With HSE06 ΔSCF on r2SCAN geometries, we obtain for an O atom (neighbours Ga at 1.90 Å (which has 3 O), Ga at 1.94 Å (4 O), Zn at 2.12 Å (3 O), In at 2.27 Å (6 O); 2.58 Å from the defect) at an O vacancy holding two H (charge 0; as two H on metals; the missing O was bonded to 2 Ga and 1 Zn; nearest metals Ga at 1.7 Å, Ga at 1.9 Å, Zn at 2.0 Å, Zn at 3.8 Å and In at 3.9 Å) in amorphous form of InGaZnO₄ (remark: not checked against measurements; a learned potential made the glass) an O 1s core-level binding energy shift relative to the O average in the defect-free film of 0.64 eV.

Calculations on an O atom (bonded to 2 Si at 1.63 to 1.71 Å and 1 Y at 2.41 Å; 1.2 Å into the amorphous SiO2 from the interface) in a stack of amorphous SiO₂ with an amorphous Y₂O₃ overlayer with HSE06 ΔSCF (remark: atoms' shifts narrowly missed their lab check; one small model of the interface; includes this model's interface dipole) yield an O 1s core-level shift with respect to the mean binding energy in the a-Y₂O₃ interior of 3.03 eV.

With HSE06 ΔSCF on r2SCAN+rVV10 geometries, we obtain for an O atom (in C5H14InO; bonded to H, C and In; accepting an H bond from O, donating an H bond to O) of reacted InMe2(OiPr) (turned into C5H14InO (with H from the slab, on O)) on α-cristobalite SiO2(101) with 4.9 single silanols per nm² (coverage 0.61 per nm²) (remark: not checked against measurements; other products may be lower) a core-level O 1s binding-energy shift (relative to O bonded to C and In in gaseous InMe2(OiPr)) of 3.22 eV.

Calculations on a H interstitial defect neighboring Al at the Ti position in anatase TiO₂ (I4₁/amd) (charge 0, atom: O with 1 H at 0.98 Å, 1 Al at 1.96 Å and 2 Ti at 2.10 to 2.22 Å, 1.0 Å from the defect) with PBEsol ΔSCF on r2SCAN geometries (remark: such values missed their lab check) yield an O 1s core-level shift (CLS) referenced to the ideal bulk crystal of 1.66 eV.

With HSE06 ΔSCF on r2SCAN geometries, we obtain for C at the O position neighboring C at the O position in monoclinic Ga₂O₃ (charge -2, on the O site with 3 Ga at 1.84 to 1.94 Å, atom: O with 4 Ga at 1.89 to 2.28 Å, 2.8 Å from the defect) (remark: such values missed their lab check) an O 1s core-level shift relative to the same site in the perfect crystal of -1.30 eV and an O 1s core-level binding energy shift relative to the average over O sites in the perfect crystal of -1.20 eV.

With HSE06 ΔSCF on r2SCAN geometries, we obtain for an O atom (neighbours Zn at 1.95 Å (which has 4 O), Zn at 2.12 Å (4 O), In at 2.13 Å (5 O), In at 2.15 Å (5 O)) in In-Zn-O in the amorphous phase (In:Zn at. ratio 1:3) (non-defective cell, melt-quench realization 3) (remark: not checked against measurements; a learned potential made the glass) an O 1s core-level binding energy shift relative to the O average in the defect-free film of -0.01 eV.

With LAK ΔSCF on r2SCAN geometries, we obtain for an O atom (neighbours Zn at 2.01 Å (which has 4 O), In at 2.08 Å (5 O), In at 2.09 Å (5 O); 2.56 Å from the defect) at an O vacancy holding one H (charge +1; as H on metal; the missing O was bonded to 1 In and 2 Ga; nearest metals Ga at 1.8 Å, In at 2.0 Å, Ga at 2.7 Å, Zn at 3.2 Å and In at 3.3 Å) in amorphous In-Ga-Zn oxide (In:Ga:Zn = 2:1:1) (remark: not checked against measurements; a learned potential made the glass; without the cell's charged background, about 0.2 eV higher per unit of positive charge) an O 1s core-level binding energy shift relative to the O average in the defect-free film of -0.02 eV.

With HSE06 ΔSCF on r2SCAN geometries, we obtain for an O vacancy neighboring Y at the Zr position in monoclinic ordered Hf₀.₅Zr₀.₅O₂ (Pc) (polar orthorhombic phase, Hf and Zr in alternate (001) planes, charge +1, on the O site with 2 Zr at 2.04 to 2.16 Å and 1 Hf at 2.13 Å, atom: O with 2 Hf at 2.11 to 2.22 Å, 1 Zr at 2.19 Å and 1 Y at 2.27 Å, 2.3 Å from the defect) (remark: such values missed their lab check) an O 1s core-level shift relative to the same site in the perfect crystal of -0.15 eV and an O 1s core-level binding energy shift relative to the average over O sites in the perfect crystal of 0.08 eV.

With PBEsol ΔSCF on HSE06 geometries, we obtain for an O atom (bonded to 1 Si at 1.60 Å and 2 Hf at 2.09 to 2.23 Å; 0.1 Å into the amorphous HfO2 from the SiO2/HfO2 interface nearest the channel's lower face) in a stack of HfO₂/SiO₂ gate stack on Si₀.₇₅Ge₀.₂₅(001) biaxially strained to Si (remark: atoms' shifts narrowly missed their lab check; one small model of the interface; the alloy is an ordered stand-in; includes this model's interface dipole) an O 1s BE shift (vs. mean line inside the a-SiO₂ on top of the channel) of -0.50 eV, an O 1s core-level shift in the initial-state approximation, relative to the average for atoms inside the amorphous SiO₂ covering the top face of the channel of 0.01 eV and a final-state term of ΔBE(O 1s) vs. avg. BE inside a-SiO₂ on the channel's top side of -0.51 eV.

With r2SCAN ΔSCF, we obtain for an O atom (bonded to 3 Hf at 2.06 to 2.07 Å; 2.4 Å from the defect's centre; 3.9 Å into the amorphous HfO2 from the electrode's outer plane) at an O vacancy (1.8 Å into the amorphous HfO2 from the electrode's outer plane) in a stack of Ti₃AlC(001)/a-HfO₂/Ti₃AlC(001) MIM structure (remark: atoms' shifts narrowly missed their lab check; one small model of the interface; the stack's own moments are left out; the shift's zero is unsure by a few tenths of an eV) an O 1s XPS chemical shift from the mean binding energy 3–5.5 Å from the metal electrode in defect-free amorphous HfO₂ of -0.54 eV.

With HSE06 ΔSCF, we obtain for an O atom (bonded to 2 Si at 1.63 to 1.64 Å with an angle of 152°; 1.6 Å from the defect's centre; 5.5 Å into the amorphous SiO2 from the interface) at a Si dangling bond (backed by three O) (charge 0; spin moment 1 μB; 5.9 Å into the amorphous SiO2 from the interface) in a stack of nitrided SiO₂ on (001) silicon (remark: atoms' shifts narrowly missed their lab check; one small model of the interface; the mean of any spin-split line) an O 1s BE shift (reference: mean peak position inside the amorphous SiO₂, defect absent) of -0.17 eV.

With LAK ΔSCF on r2SCAN geometries, we obtain for an O atom (neighbours In at 2.15 Å (which has 6 O), In at 2.21 Å (5 O), In at 2.34 Å (5 O), In at 2.40 Å (5 O); 2.6 Å from the defect) at interstitial H (charge -1; as H on metal; nearest metals In at 1.9 Å, In at 2.0 Å, In at 2.2 Å, Zn at 2.9 Å and Ga at 3.2 Å) in amorphous multicomponent oxide with In, Ga and Zn cations in a mole ratio of 2:2:1 (remark: not checked against measurements; a learned potential made the glass; usually not the lowest form at this charge; without the cell's charged background, about 0.2 eV higher per unit of positive charge) an O 1s core-level binding energy shift relative to the O average in the defect-free film of -0.43 eV.